Simulation summary

When Zr2RuN3 (space group P-3m1, no. 164) (same cell size and shape as Zr2NbN3) is calculated with r2SCAN meta-GGA, the mean NN distance is 2.238 angstrom and the mean bond length between the Ru site and its 6 nearest neighbours is 2.185 angstrom.

When ordered BaS0.25Se0.75 (space group R-3m, no. 166) (same cell size and shape as Pb4SSe3) is calculated with DFT (PBEsol), the mean NN distance is 3.016 angstrom and the mean bond length between the Ba site and its 6 nearest neighbours is 3.026 angstrom.

When MoPt5 (space group Cmmm, no. 65) (same cell size and shape as FePt5) is calculated with r2SCAN meta-GGA, the mean NN distance is 2.710 angstrom and the mean bond length between the Mo site and its 12 nearest neighbours is 2.736 angstrom.

When In2AlAs3 (space group P3m1, no. 156) (same cell size and shape as In2AlSb3) is calculated with r2SCAN meta-GGA, the mean NN distance is 2.731 angstrom and the mean bond length between the As site and its 4 nearest neighbours is 2.784 angstrom.

When CaAg2GeS4 (space group I222, no. 23) (uniaxial [100] strain of +1.5%, laterally clamped) is calculated with HSE06 hybrid DFT, the mean NN distance is 2.378 angstrom, the minimum distance from Ca to its nearest neighbors is 2.878 angstrom and the maximum first-shell Ca–neighbour separation r_max is 2.878 angstrom.

When AgAlS2 (space group P3m1, no. 156) (under biaxial strain of -2.4% in the (11-20) plane, other dimensions fixed) is calculated with HSE06 hybrid DFT, the mean NN distance is 2.362 angstrom, the minimum distance from Al to its nearest neighbors is 2.334 angstrom and the maximum first-shell Al–neighbour separation r_max is 2.445 angstrom.

When CsLi2F3 (space group Immm) (on the lattice of RbLi2F3) is calculated with r2SCAN meta-GGA, the mean NN distance is 2.068 angstrom and the mean bond length between the Cs site and its 22 nearest neighbours is 3.107 angstrom.

We ran r2SCAN meta-GGA on WCu (space group P4/mmm, no. 123) (same cell size and shape as WIr) and found that its mean NN distance is 2.757 angstrom and its mean bond length between the Cu site and its 12 nearest neighbours is 2.761 angstrom.